First-principles data

## zinc-blende Si0.5Ge0.5
PBEsol results
remark: doubtful
mixing energy relative to Ge and Si in the Fd-3m structure: 14.78 meV/atom

## ordered Si0.875Ge0.125 in P-43m, no. 215
WC results
remark: doubtful: it includes the strain energy of another functional's geometry
mixing energy relative to Ge and Si in the Fd-3m structure: 5.222 meV/atom

## ordered Si0.625Ge0.375 in P-43m, no. 215
PBE0 results
remark: doubtful: it includes the strain energy of another functional's geometry
mixing energy relative to Ge and Si in the Fd-3m structure: 15.52 meV/atom

## Si3Ge in P-4m2
PET-OMat-S (machine-learned potential) results
mixing energy relative to Ge and Si in the Fd-3m structure: 15.22 meV/atom

## ordered Si0.375Ge0.625 in P-43m, no. 215
PBEsol results
remark: doubtful: it includes the strain energy of another functional's geometry
mixing energy relative to Ge and Si in the Fd-3m structure: 14.61 meV/atom

## ordered Si0.125Ge0.875 in P-43m, no. 215
PBE results
mixing energy relative to Ge and Si in the Fd-3m structure: 11.39 meV/atom